Calculated properties

rhombohedral NbSBr (R3m) by r2SCAN+D4 -> net magnetization 0.0 Bohr magnetons per atom
tetragonal ordered Ba0.25Sr0.75HI (P4mm) by DFT-r2SCAN -> atomic volume 28 Å³/atom